We ran PBE+D3 on a (110) slab of GaP (gallium(III) phosphide) (t_film = 7.7 Å) and found that its calculated band gap is 1.23 eV. When bulk GaP (sphalerite, F-43m) is measured, the band gap is 2.24 eV (298 K).
When the neutral V(Te) defect in Zr2S3Te (P3m1) (supercell of 24 atoms) is calculated with DFT-LDA (remark: doubtful), the density of states within about 0.4 eV of the Fermi level is 0.381 states/eV per atom.
When a film with its surfaces parallel to the (111) planes of Ta (tantalum metal) (thickness ≈ 10 Å) is calculated with DFT (PBEsol), the density of states within about 0.2 eV of the Fermi level is 1.159 states/eV per atom.
When a (100) slab of CaTa2O6 (calcium metatantalate) (P42/mnm) (t_film = 7.4 Å) is calculated with DFT (PBE), the electron affinity is 4.46 eV.
When Au5Sn (R32) is calculated with DFT (PBE) (remark: doubtful), the density of states within about 0.4 eV of the Fermi level is 0.271 states/eV per atom.
We ran DFT-LDA on a nanosheet of SnP2S6 (R3) (1 monolayer) and found that its electron affinity is 5.17 eV.
We ran PBEsol+D3(BJ) on Ga2InSb3(100) (I-4m2) (t_film = 6.6 Å) and found that its electron affinity is 4.41 eV.
When Ge2SiC(11-20) (P3m1) (t_film = 3.6 Å) is calculated with DFT (PBE), the density of states within about 0.2 eV of the Fermi level is 0.141 states/eV per atom.
When the N(O) defect in a sheet of CdH2O2 (substituted fraction x = 1/14) is calculated with DFT-LDA (remark: doubtful: it includes the strain energy of another functional's geometry), the substitution energy is 4.41 eV.
When cubic gallium(III) nitride(110) (t_film = 9.6 Å) is calculated with HSE06@PBE, the electron affinity is 4.03 eV. Experiment gives GaN (P63mc) an electron affinity of 4.1 eV.
When a (10-10) slab of Rb2SnF6 (rubidium hexafluorostannate) (P-3m1) (t_film = 21.4 Å) is calculated with DFT (PBEsol), the electron affinity is 2.28 eV.
When the (001) surface of CoCu2 (I4/mmm) (11.2 Å film) is calculated with DFT (PBE), the mean distance to the nearest neighbour is 2.493 Å, the distance between the film's outermost nuclei is 9.239 Å and the shortest distance between two atoms is 2.493 Å.
When B6As (R-3m) is calculated with DFT (PBEsol), the mean electronic relative permittivity is 7.751, the long-wavelength refractive index (mean over directions) is 2.784 and the birefringence (extraordinary less ordinary index) is 0.041.
We ran r2SCAN meta-GGA on Bi2AlIn(010) (Amm2) (t_film = 12.1 Å) and found that its surface energy is 0.31 J/m².
When a nanosheet of BN (boron nitride) (P-6m2) (2-layer-thick film) is calculated with r2SCAN+rVV10, the cleavage energy is 0.40 J/m².
When the Ti(Mo) defect (site 2 of 2) in MoVN2 (P-3m1) (substituted fraction x = 1/8) is calculated with AM05 (remark: doubtful: it includes the strain energy of another functional's geometry), the substitution energy is -2.23 eV.
When NbYSe4 (P2/m) is calculated with PBE+D3(BJ), the volume is 24.2 Å³ per atom.
We ran PET-OMat-S (machine-learned potential) on wurtzite cadmium sulphide(11-20) (P63mc) (t_film = 8.3 Å) and found that its surface energy is 0.31 J/m².
When the (110) surface of CoNiAl2 (P4/mmm) (8.2 Å film) is calculated with DFT-LDA (remark: doubtful: it includes the strain energy of another functional's geometry), the surface energy is 2.29 J/m².
When PtMnS4 (P2/m) is calculated with DFT (PBE), the magnetic moment is 0.48 μB per atom.
We ran LAK on Sn2GeSi2CN8 (Pm) and found that its electron effective mass is 0.34 electron masses.
We ran MACE-MPA-0 (machine-learned potential) on MgGe2ZnO4 (Cmmm) and found that its formation energy is -1.34 eV per atom.
When the (10-10) surface of Zr2VN3 (P-3m1) (8.1 Å film) is calculated with DFT (PBEsol) (remark: doubtful), the mean distance to the nearest neighbour is 2.052 Å, the distance between the film's outermost nuclei is 6.974 Å and the shortest distance between two atoms is 1.851 Å.
We ran r2SCAN meta-GGA on Sn3SiC4 (P-43m) and found that its hole mass (harmonic mean over directions) is 0.502 m_e, its highest zone-centre vibration of the computed cell is 698.4 cm⁻¹ and its energy of mixing from SiC and SnC in the F-43m structure is 72.10 meV/atom.
When Al5P4As (Imm2) is calculated with PBE+D3(BJ), the hole mass (harmonic mean over directions) is 0.446 m_e.
When a (010) slab of AlNbO4 (aluminium niobate) (Cmmm) (t_film = 6.5 Å) is calculated with HSE06@PBE, the calculated band gap is 4.93 eV.
When a nanosheet of PtS2 (platinum(IV) sulfide) (P-3m1) (1 monolayer) is calculated with DFT-LDA, the electron affinity is 4.50 eV.
When a sheet of GeSe2 (P-3m1) (1 layer) is calculated with PBE+D3(BJ), the work function is 5.53 eV.
When fluorite-type cobalt disilicide(111) (Fm-3m) (t_film = 6.1 Å) is calculated with WC, the density of states within about 0.2 eV of the Fermi level is 0.555 states/eV per atom.
We ran r2SCAN meta-GGA on Ga substituting for Si in Y2AlSi2 (Immm) (16.7% Ga) and found that its density of states within about 0.4 eV of the Fermi level is 0.466 states/eV per atom.
When ScAlO3 (P3m1) is calculated with PBE+D3(BJ), the formation energy is -3.19 eV per atom.
When In substituting for Mg in MgCu4Sn (F-43m) (1 in 4) is calculated with MS2, the density of states within about 0.4 eV of the Fermi level is 0.173 states/eV per atom.